Computed values

Crystal, Symmetry, Functional, Magnetization M [μ_B/atom]
Ag₂SiS₃, P2₁/c, hybrid DFT (HSE06), 0.00
Cu₁₆Mg₈Sn₇RuTe₃₂, I4̄2m, r2SCAN+rVV10, 0.00
HfZr₂Ni₄Sb₄, P4̄2m, DFT (r2SCAN), 0.00
Ti₃NbTl₂C₂, P3m1, r2SCAN+rVV10, 0.00